First-principles data

| crystal | symmetry | functional | CBM effective mass [m₀] |
|---|---|---|---|
| NaBaP₃O₉·3H₂O | P1̄, No. 2 | r2SCAN meta-GGA | 0.54 |
| PdTcO5 | P1 | r2SCAN+rVV10 | 1.80 |
| RaPb2(CO3)2F2 | R-3m | r2SCAN+rVV10 | 1.30 |
| Ca₄BiNSe | Cmcm, No. 63 | r2SCAN+rVV10 | 0.38 |
| C₁₂H₁₆Br₂N₂Na₂O₇S₂ | C2, No. 5 | r2SCAN+rVV10 | 7.90 |
| RhZr₆Br₁₅ | Im3̄m, No. 229 | r2SCAN+rVV10 | 1.50 |
| Cs2BiInBr6 | P21/c | r2SCAN+rVV10 | 0.43 |
| ScInO₂Cl₂ | Pmm2, No. 25 | r2SCAN+rVV10 | 0.55 |
| SrMnSn2Br8 | P2/m | r2SCAN+U+rVV10 | 0.90 |
| Y₃Si₂O₆Cl₅ | C2/m, No. 12 | r2SCAN meta-GGA | 1.80 |
| TlHgIBr₂ | P2₁/m, No. 11 | r2SCAN+rVV10 | 1.30 |
| Cs₂CaPuCl₆ | Fm3̄m, No. 225 | r2SCAN+rVV10 | 0.63 |